Calculated properties

Calculations on Al2CS (R3m, no. 160) with PW91 (remark: doubtful: it includes the strain energy of another functional's geometry) yield a formation energy per atom of -0.53 eV atom⁻¹.
Calculations on Co2Ni2CuPd3 (Pmm2, no. 25) with SevenNet-l3i5 (machine-learned potential) yield a formation energy per atom of -0.01 eV atom⁻¹.